Computed values

When ZnGa2Te4 (I-4) is measured, the band gap is 1.35 eV (defect chalcopyrite, 298 K). HSE06 predicts that defect chalcopyrite zinc gallium telluride has a calculated band gap of 1.80 eV.